rev-vdW-DF2 predicts that a neutral Pd vacancy (next to 3 In and 9 Pd) in Pd5In (R32) (24-atom cell) has a density of electronic states g(E) within roughly 0.4 eV on either side of the Fermi level of 0.945 states/eV per atom. PBEsol predicts that AgBa$_2$SbO$_6$(100) surface (#87) (8.4 Å thick film) has an E$_{surf}$ of 1.02 J/m². HSE06 predicts that neutral antisite Ga on the In sublattice (GaIn) (site 2 of 5) in Ga$_3$In$_5$P$_6$As$_2$ (#6) (32-atom simulation cell) has a calculated largest E$_g$ near the Fermi energy of 0.963 eV and a calculated energy gap between occupied and unoccupied states of 0.963 eV. HSE12s gives neutral antisite Nb on the Zr sublattice (NbZr) in NbZr$_2$Si$_2$ (#127) (30-atom simulation cell) a density of electronic states g(E) within roughly 0.4 eV on either side of the Fermi level of 0.361 states/eV per atom. PET-OMat-S (machine-learned potential) predicts that Zr$_5$HfB$_3$N$_2$ (#8) has a bulk modulus B$_0$ of 159 GPa. r²SCAN gives IrMg$_2$Si$_2$(100) surface (#127) (12.4 Å thick film) a vacuum work function of 4.11 eV. PBEsol gives substitutional Co on the Ge site (CoGe) in L12 Fe$_3$Ge (site fraction 1/8) a ΔE$_{sub}$ of 0.79 eV. r²SCAN gives substitutional Sn on the Ta site (SnTa) (site 2 of 2) in TiW$_3$Ta$_2$C$_6$ (#99) (site fraction 1/8) a ΔE$_{sub}$ of 5.54 eV. r²SCAN gives Co substituting for Pd (10-fold site) in CaPd12 (P6/mmm) (1 in 36) a density of electronic states g(E) within roughly 0.4 eV on either side of the Fermi level of 1.234 states/eV per atom, an electron spin polarization in an energy window around E$_F$ of -14.61 % and a maximum atom-resolved spin moment of 2.417 μB. r2SCAN+rVV10 predicts that Hf$_4$Se$_7$Te (#156) (remark: doubtful: the average over energy may be far from the value at the Fermi level itself, and can even change the other way) has a density of electronic states g(E) within roughly 0.4 eV on either side of the Fermi level of 0.156 states/eV per atom. HSE06 predicts that the (10-10) surface of Y3RuAl3Sn2 (P-62m) (6.2 Å film) has a vacuum work function of 3.74 eV. r2SCAN+SOC gives a neutral vacancy on the Ge sublattice (VGe) (site 2 of 7) in Sn$_2$Ge$_7$C$_3$ (#8) (48-atom simulation cell) a density of electronic states g(E) within roughly 0.4 eV on either side of the Fermi level of 0.145 states/eV per atom. optB88-vdW predicts that La2HfRh4Ge3 (P-4m2) has a density of electronic states g(E) within roughly 0.4 eV on either side of the Fermi level of 0.585 states/eV per atom. HISS predicts that SnBe$_2$SiP$_4$(100) surface (#82) (10.5 Å thick film) has an electron affinity (EA) of 5.06 eV. Experiment gives undoped GeS2 (phase not stated) a band gap of 3.4 eV. DD-PBE0 predicts that substitutional Sn on the Ge site (SnGe) in GeS$_2$ (#137) (site fraction 1/8) has a calculated largest E$_g$ near the Fermi energy of 2.468 eV and a calculated energy gap between occupied and unoccupied states of 2.468 eV. PBEsol predicts that Ir$_2$Ti$_2$Mg (#127) (remark: without LO-TO splitting) has a top zone-centre optical mode of 332 cm^-1.